## MgCs2Si (space group Cmcm, #63)
r2SCAN meta-GGA results
heat of formation: 0.0 eV/atom

## Al2NP (space group Pmn2_1, #31)
sX-LDA results
remark: doubtful
me*: 0.37 mₑ

## wurtzite germanium carbide (space group P6_3mc, #186)
DFT-LDA results
remark: doubtful: it includes the strain energy of another functional's geometry
heat of formation: 0.5 eV/atom

## C3S8 (space group P-1, #2), at 4.5 GPa
r2SCAN+D3(BJ) results
longest C–neighbour distance in the first coordination sphere: 1.719 Å
volume strain εV: -16.84 %

## AuCoBa2N2 (space group Pmmm, #47)
r2SCAN meta-GGA results
density: 7.560 g/cm³
average nearest-neighbor distance ⟨dNN⟩: 2.216 Å
cell parameter a: 3.633 Å
lattice parameter b: 4.129 Å
c-axis lattice parameter: 8.179 Å
mean distance d_avg of the 2 nearest atoms from the Au site: 2.065 Å

## Ga3Zn3Cd2 (space group R32, #155), +3% biaxial strain in the (0001) plane, other dimensions held
DFT (PBEsol) results
strain energy Es: 12.49 meV atom⁻¹
mean in-plane stress σ∥ (positive = tensile): 3.475 GPa

## GaRbAsH (space group P6_3mc, #186)
DD-r2SCANH results
computed electronic band gap: 2.0 eV

## TiMnBr6 (space group R-3, #148)
DFT (PBEsol) results
GH: 19.91 GPa
Young's modulus (Voigt–Reuss–Hill average): 47.87 GPa
second-order elastic constant C11: 47.03 GPa
second-order elastic constant C12: 8.66 GPa
second-order elastic constant C13: 17.95 GPa
second-order elastic constant C33: 64.17 GPa

## Co4IrZr (space group F-43m, #216), +0.5% uniaxial strain along [001]
HISS results
magnetization M: 1.5 μB/atom

## ZnSn4Se2Te3 (space group R3m, #160)
GW (G0W0 from r2SCAN) results
computed smallest direct gap: 0.839 eV

## WSnCu6S8 (space group F-43m, #216)
DFT (PBEsol) results
hole conductivity effective mass (directional harmonic mean): 0.352 mₑ

## Ni4Pt3Co (space group Imm2, #44), +2% biaxial strain in the (100) plane, other dimensions held
DFT (PBEsol) results
average nearest-neighbor distance ⟨dNN⟩: 2.555 Å
shortest Pt nearest-neighbour distance: 2.554 Å
longest Pt–neighbour distance in the first coordination sphere: 2.742 Å